First-principles data

Q: What does scalar-relativistic r2SCAN give for an isolated pair of neutral Al and S atoms (lowest electronic state found, spin-unrestricted)?
A: The spin-squared expectation value ⟨S²⟩ at 0.125 Å is 0.75, the spin-squared expectation value ⟨S²⟩ at 0.15 Å is 0.75, the spin-squared expectation value ⟨S²⟩ at 0.2 Å is 0.75, the spin-squared expectation value ⟨S²⟩ at 0.25 Å is 0.75, the spin-squared expectation value ⟨S²⟩ at 0.3 Å is 1.48 and the spin-squared expectation value ⟨S²⟩ at 0.35 Å is 3.76.

Q: What does scalar-relativistic r2SCAN give for the Li + Pb system (two neutral atoms in free space) (lowest-lying state found, unrestricted orbitals)?
A: The spin-squared expectation value ⟨S²⟩ at 0.9 Å is 0.75, the spin-squared expectation value ⟨S²⟩ at 1 Å is 0.75, the spin-squared expectation value ⟨S²⟩ at 1.1 Å is 0.75, the spin-squared expectation value ⟨S²⟩ at 1.2 Å is 0.75, the spin-squared expectation value ⟨S²⟩ at 1.3 Å is 0.75 and the spin-squared expectation value ⟨S²⟩ at 1.4 Å is 0.75.

Task: estimate the scalar-relativistic r2SCAN result for the Ag + Cd system (two neutral atoms in free space) (lowest-lying state found, unrestricted orbitals).
Answer: spin-squared expectation value ⟨S²⟩ at 0.8 Å 0.75, spin-squared expectation value ⟨S²⟩ at 0.9 Å 3.77, spin-squared expectation value ⟨S²⟩ at 1 Å 3.76, spin-squared expectation value ⟨S²⟩ at 1.1 Å 3.76, spin-squared expectation value ⟨S²⟩ at 1.2 Å 3.76 and spin-squared expectation value ⟨S²⟩ at 1.3 Å 0.76

Q: What does scalar-relativistic r2SCAN give for the Cl + Ag system (two neutral atoms in free space) (lowest-lying state found, unrestricted orbitals)?
A: The spin-squared expectation value ⟨S²⟩ at 0.25 Å is 0.00, the spin-squared expectation value ⟨S²⟩ at 0.3 Å is 2.01, the spin-squared expectation value ⟨S²⟩ at 0.35 Å is 2.03, the spin-squared expectation value ⟨S²⟩ at 0.4 Å is 2.01, the spin-squared expectation value ⟨S²⟩ at 0.45 Å is 0.00 and the spin-squared expectation value ⟨S²⟩ at 0.5 Å is 0.00.

Q: What does scalar-relativistic r2SCAN give for the Ar + Hf system (two neutral atoms in free space) (lowest-lying state found, unrestricted orbitals)?
A: The spin-squared expectation value ⟨S²⟩ at 1.3 Å is 1.01, the spin-squared expectation value ⟨S²⟩ at 1.4 Å is 1.01, the spin-squared expectation value ⟨S²⟩ at 1.5 Å is 1.01, the spin-squared expectation value ⟨S²⟩ at 1.6 Å is 2.18, the spin-squared expectation value ⟨S²⟩ at 1.8 Å is 2.20 and the spin-squared expectation value ⟨S²⟩ at 2 Å is 2.21.

Q: What does scalar-relativistic r2SCAN give for the Cs + Ta system (two neutral atoms in free space) (lowest-lying state found, unrestricted orbitals)?
A: The spin-squared expectation value ⟨S²⟩ at 0.4 Å is 0.00, the spin-squared expectation value ⟨S²⟩ at 0.45 Å is 0.00, the spin-squared expectation value ⟨S²⟩ at 0.5 Å is 2.00, the spin-squared expectation value ⟨S²⟩ at 0.6 Å is 1.00, the spin-squared expectation value ⟨S²⟩ at 0.7 Å is 2.02 and the spin-squared expectation value ⟨S²⟩ at 0.8 Å is 2.01.

Task: estimate the scalar-relativistic r2SCAN result for the In + Hg system (two neutral atoms in free space) (lowest-lying state found, unrestricted orbitals).
Answer: spin-squared expectation value ⟨S²⟩ at 0.4 Å 0.76, spin-squared expectation value ⟨S²⟩ at 0.45 Å 0.75, spin-squared expectation value ⟨S²⟩ at 0.5 Å 0.76, spin-squared expectation value ⟨S²⟩ at 0.6 Å 1.76, spin-squared expectation value ⟨S²⟩ at 0.7 Å 0.75 and spin-squared expectation value ⟨S²⟩ at 0.8 Å 0.75

Task: estimate the scalar-relativistic r2SCAN result for the Na + W system (two neutral atoms in free space) (lowest-lying state found, unrestricted orbitals).
Answer: spin-squared expectation value ⟨S²⟩ at 0.6 Å 3.76, spin-squared expectation value ⟨S²⟩ at 0.7 Å 0.81, spin-squared expectation value ⟨S²⟩ at 0.8 Å 0.79, spin-squared expectation value ⟨S²⟩ at 0.9 Å 0.76, spin-squared expectation value ⟨S²⟩ at 1 Å 0.79 and spin-squared expectation value ⟨S²⟩ at 1.1 Å 3.81

Q: What does scalar-relativistic r2SCAN give for an isolated pair of neutral Ne and La atoms (lowest electronic state found, spin-unrestricted)?
A: The spin-squared expectation value ⟨S²⟩ at 0.5 Å is 3.76, the spin-squared expectation value ⟨S²⟩ at 0.6 Å is 3.76, the spin-squared expectation value ⟨S²⟩ at 0.7 Å is 0.76, the spin-squared expectation value ⟨S²⟩ at 0.8 Å is 1.11, the spin-squared expectation value ⟨S²⟩ at 0.9 Å is 1.34 and the spin-squared expectation value ⟨S²⟩ at 1 Å is 1.43.

Q: What does scalar-relativistic r2SCAN give for the Ga + Ir system (two neutral atoms in free space) (lowest-lying state found, unrestricted orbitals)?
A: The spin-squared expectation value ⟨S²⟩ at 0.35 Å is 2.00, the spin-squared expectation value ⟨S²⟩ at 0.4 Å is 2.01, the spin-squared expectation value ⟨S²⟩ at 0.45 Å is 2.00, the spin-squared expectation value ⟨S²⟩ at 0.5 Å is 0.00, the spin-squared expectation value ⟨S²⟩ at 0.6 Å is 0.00 and the spin-squared expectation value ⟨S²⟩ at 0.7 Å is 0.00.

Q: What does scalar-relativistic r2SCAN give for the He + Mn system (two neutral atoms in free space) (lowest-lying state found, unrestricted orbitals)?
A: The spin-squared expectation value ⟨S²⟩ at 1.2 Å is 8.79, the spin-squared expectation value ⟨S²⟩ at 1.3 Å is 8.80, the spin-squared expectation value ⟨S²⟩ at 1.4 Å is 8.80, the spin-squared expectation value ⟨S²⟩ at 1.5 Å is 8.80, the spin-squared expectation value ⟨S²⟩ at 1.6 Å is 8.79 and the spin-squared expectation value ⟨S²⟩ at 1.8 Å is 8.79.

Q: What does scalar-relativistic r2SCAN give for the As + Sb system (two neutral atoms in free space) (lowest-lying state found, unrestricted orbitals)?
A: The spin-squared expectation value ⟨S²⟩ at 0.7 Å is 0.00, the spin-squared expectation value ⟨S²⟩ at 0.8 Å is 0.00, the spin-squared expectation value ⟨S²⟩ at 0.9 Å is 0.00, the spin-squared expectation value ⟨S²⟩ at 1 Å is 0.00, the spin-squared expectation value ⟨S²⟩ at 1.1 Å is 0.00 and the spin-squared expectation value ⟨S²⟩ at 1.2 Å is 0.00.

Q: What does scalar-relativistic r2SCAN give for the Mn + In system (two neutral atoms in free space) (lowest-lying state found, unrestricted orbitals)?
A: The spin-squared expectation value ⟨S²⟩ at 1.3 Å is 2.79, the spin-squared expectation value ⟨S²⟩ at 1.4 Å is 6.64, the spin-squared expectation value ⟨S²⟩ at 1.5 Å is 6.55, the spin-squared expectation value ⟨S²⟩ at 1.6 Å is 6.54, the spin-squared expectation value ⟨S²⟩ at 1.8 Å is 6.65 and the spin-squared expectation value ⟨S²⟩ at 2 Å is 6.84.

Q: What does scalar-relativistic r2SCAN give for the Os–Os pair (neutral atoms, isolated) (lowest-lying state found, unrestricted orbitals)?
A: The spin-squared expectation value ⟨S²⟩ at 1.6 Å is 2.01, the spin-squared expectation value ⟨S²⟩ at 1.8 Å is 2.02 and the spin-squared expectation value ⟨S²⟩ at 2 Å is 6.05.

Task: estimate the scalar-relativistic r2SCAN result for an isolated pair of neutral I and Xe atoms (lowest electronic state found, spin-unrestricted).
Answer: spin-squared expectation value ⟨S²⟩ at 0.8 Å 8.75, spin-squared expectation value ⟨S²⟩ at 0.9 Å 1.56, spin-squared expectation value ⟨S²⟩ at 1 Å 0.75, spin-squared expectation value ⟨S²⟩ at 1.1 Å 0.75, spin-squared expectation value ⟨S²⟩ at 1.2 Å 0.75 and spin-squared expectation value ⟨S²⟩ at 1.3 Å 0.75

Task: estimate the scalar-relativistic r2SCAN result for the Kr + Xe system (two neutral atoms in free space) (lowest-lying state found, unrestricted orbitals).
Answer: spin-squared expectation value ⟨S²⟩ at 0.3 Å 2.01, spin-squared expectation value ⟨S²⟩ at 0.35 Å 2.01, spin-squared expectation value ⟨S²⟩ at 0.4 Å 0.00, spin-squared expectation value ⟨S²⟩ at 0.45 Å 2.00, spin-squared expectation value ⟨S²⟩ at 0.5 Å 2.01 and spin-squared expectation value ⟨S²⟩ at 0.6 Å 6.02

Q: What does scalar-relativistic r2SCAN give for the Tc + W system (two neutral atoms in free space) (lowest-lying state found, unrestricted orbitals)?
A: The spin-squared expectation value ⟨S²⟩ at 0.35 Å is 0.76, the spin-squared expectation value ⟨S²⟩ at 0.4 Å is 1.43, the spin-squared expectation value ⟨S²⟩ at 0.45 Å is 3.76, the spin-squared expectation value ⟨S²⟩ at 0.5 Å is 3.75, the spin-squared expectation value ⟨S²⟩ at 0.6 Å is 3.75 and the spin-squared expectation value ⟨S²⟩ at 0.7 Å is 3.76.

Q: What does scalar-relativistic r2SCAN give for the S + Rb system (two neutral atoms in free space) (lowest-lying state found, unrestricted orbitals)?
A: The spin-squared expectation value ⟨S²⟩ at 0.2 Å is 0.75, the spin-squared expectation value ⟨S²⟩ at 0.25 Å is 0.75, the spin-squared expectation value ⟨S²⟩ at 0.3 Å is 0.75, the spin-squared expectation value ⟨S²⟩ at 0.35 Å is 0.75, the spin-squared expectation value ⟨S²⟩ at 0.4 Å is 0.75 and the spin-squared expectation value ⟨S²⟩ at 0.45 Å is 0.75.

Q: What does scalar-relativistic r2SCAN give for the Ge + I system (two neutral atoms in free space) (lowest-lying state found, unrestricted orbitals)?
A: The spin-squared expectation value ⟨S²⟩ at 2.2 Å is 0.76.

Task: estimate the scalar-relativistic r2SCAN result for the Ca + Xe system (two neutral atoms in free space) (lowest-lying state found, unrestricted orbitals).
Answer: spin-squared expectation value ⟨S²⟩ at 0.6 Å 0.00, spin-squared expectation value ⟨S²⟩ at 0.7 Å 0.00, spin-squared expectation value ⟨S²⟩ at 0.8 Å 0.00, spin-squared expectation value ⟨S²⟩ at 0.9 Å 0.00, spin-squared expectation value ⟨S²⟩ at 1 Å 0.00 and spin-squared expectation value ⟨S²⟩ at 1.1 Å 6.01

Task: estimate the scalar-relativistic r2SCAN result for an isolated pair of neutral Cd and La atoms (lowest electronic state found, spin-unrestricted).
Answer: spin-squared expectation value ⟨S²⟩ at 2.4 Å 3.76, spin-squared expectation value ⟨S²⟩ at 2.6 Å 3.76, spin-squared expectation value ⟨S²⟩ at 2.8 Å 3.76 and spin-squared expectation value ⟨S²⟩ at 3 Å 3.76

Q: What does scalar-relativistic r2SCAN give for the Ne + Cu system (two neutral atoms in free space) (lowest-lying state found, unrestricted orbitals)?
A: The spin-squared expectation value ⟨S²⟩ at 1.6 Å is 0.75, the spin-squared expectation value ⟨S²⟩ at 1.8 Å is 0.75, the spin-squared expectation value ⟨S²⟩ at 2 Å is 0.75, the spin-squared expectation value ⟨S²⟩ at 2.2 Å is 0.75, the spin-squared expectation value ⟨S²⟩ at 2.4 Å is 0.75 and the spin-squared expectation value ⟨S²⟩ at 2.6 Å is 0.75.

Task: estimate the scalar-relativistic r2SCAN result for the Ar + Br system (two neutral atoms in free space) (lowest-lying state found, unrestricted orbitals).
Answer: spin-squared expectation value ⟨S²⟩ at 0.2 Å 0.75, spin-squared expectation value ⟨S²⟩ at 0.25 Å 0.75, spin-squared expectation value ⟨S²⟩ at 0.3 Å 0.75, spin-squared expectation value ⟨S²⟩ at 0.35 Å 0.75, spin-squared expectation value ⟨S²⟩ at 0.4 Å 0.75 and spin-squared expectation value ⟨S²⟩ at 0.45 Å 0.75

Q: What does scalar-relativistic r2SCAN give for the Se + Lu system (two neutral atoms in free space) (lowest-lying state found, unrestricted orbitals)?
A: The spin-squared expectation value ⟨S²⟩ at 0.35 Å is 0.76, the spin-squared expectation value ⟨S²⟩ at 0.4 Å is 0.76, the spin-squared expectation value ⟨S²⟩ at 0.45 Å is 0.75, the spin-squared expectation value ⟨S²⟩ at 0.5 Å is 0.75, the spin-squared expectation value ⟨S²⟩ at 0.6 Å is 0.75 and the spin-squared expectation value ⟨S²⟩ at 0.7 Å is 0.75.

Q: What does scalar-relativistic r2SCAN give for the K–K pair (neutral atoms, isolated) (lowest-lying state found, unrestricted orbitals)?
A: The spin-squared expectation value ⟨S²⟩ at 1.8 Å is 0.00, the spin-squared expectation value ⟨S²⟩ at 2 Å is 0.00, the spin-squared expectation value ⟨S²⟩ at 2.2 Å is 0.00, the spin-squared expectation value ⟨S²⟩ at 2.4 Å is 0.00, the spin-squared expectation value ⟨S²⟩ at 2.6 Å is 0.00 and the spin-squared expectation value ⟨S²⟩ at 2.8 Å is 0.00.

Q: What does scalar-relativistic r2SCAN give for the Ga + Ta system (two neutral atoms in free space) (lowest-lying state found, unrestricted orbitals)?
A: The spin-squared expectation value ⟨S²⟩ at 0.35 Å is 2.01, the spin-squared expectation value ⟨S²⟩ at 0.4 Å is 0.00, the spin-squared expectation value ⟨S²⟩ at 0.45 Å is 0.00, the spin-squared expectation value ⟨S²⟩ at 0.5 Å is 0.00, the spin-squared expectation value ⟨S²⟩ at 0.6 Å is 2.01 and the spin-squared expectation value ⟨S²⟩ at 0.7 Å is 2.01.

Q: What does scalar-relativistic r2SCAN give for the Y + La system (two neutral atoms in free space) (lowest-lying state found, unrestricted orbitals)?
A: The spin-squared expectation value ⟨S²⟩ at 1.4 Å is 6.01, the spin-squared expectation value ⟨S²⟩ at 1.5 Å is 6.01, the spin-squared expectation value ⟨S²⟩ at 1.6 Å is 6.01, the spin-squared expectation value ⟨S²⟩ at 1.8 Å is 6.01, the spin-squared expectation value ⟨S²⟩ at 2 Å is 0.00 and the spin-squared expectation value ⟨S²⟩ at 2.2 Å is 0.00.

Task: estimate the scalar-relativistic r2SCAN result for the V + Br system (two neutral atoms in free space) (lowest-lying state found, unrestricted orbitals).
Answer: spin-squared expectation value ⟨S²⟩ at 0.25 Å 2.01, spin-squared expectation value ⟨S²⟩ at 0.3 Å 2.01, spin-squared expectation value ⟨S²⟩ at 0.35 Å 0.00, spin-squared expectation value ⟨S²⟩ at 0.4 Å 0.00, spin-squared expectation value ⟨S²⟩ at 0.45 Å 0.00 and spin-squared expectation value ⟨S²⟩ at 0.5 Å 0.00

Q: What does scalar-relativistic r2SCAN give for the S + Br system (two neutral atoms in free space) (lowest-lying state found, unrestricted orbitals)?
A: The spin-squared expectation value ⟨S²⟩ at 0.5 Å is 8.75, the spin-squared expectation value ⟨S²⟩ at 0.6 Å is 3.76, the spin-squared expectation value ⟨S²⟩ at 0.7 Å is 3.76, the spin-squared expectation value ⟨S²⟩ at 0.8 Å is 3.76, the spin-squared expectation value ⟨S²⟩ at 0.9 Å is 0.76 and the spin-squared expectation value ⟨S²⟩ at 1 Å is 0.76.

Q: What does scalar-relativistic r2SCAN give for an isolated pair of neutral Mo and Lu atoms (lowest electronic state found, spin-unrestricted)?
A: The spin-squared expectation value ⟨S²⟩ at 1.4 Å is 0.75, the spin-squared expectation value ⟨S²⟩ at 1.5 Å is 0.76, the spin-squared expectation value ⟨S²⟩ at 1.6 Å is 0.76, the spin-squared expectation value ⟨S²⟩ at 1.8 Å is 3.79, the spin-squared expectation value ⟨S²⟩ at 2 Å is 3.88 and the spin-squared expectation value ⟨S²⟩ at 2.2 Å is 3.97.